First-principles data

melt-quenched amorphous InGaZnO4 (quench rate 3 K/ps), O atom (bonded to 1 In, 1 Ga and 2 Zn; 2.82 Å from the defect) (the higher in coupling of 2 such) at an O vacancy holding one H (charge -1; as H on metal; the missing O was bonded to 1 In, 1 Ga and 2 Zn; nearest metals Ga at 1.2 Å, Ga at 1.7 Å, Ga at 2.8 Å, Zn at 3.0 Å and In at 3.3 Å); DFT (r2SCAN) (remark: such values missed their lab check; a learned potential made the glass; it may ionize in a larger cell; metals trap two of the electrons, and in HSE06 such forms are almost never as stable as charge +1); quadrupole coupling C_Q of ¹⁷O 3.62 MHz; field-gradient asymmetry η 0.11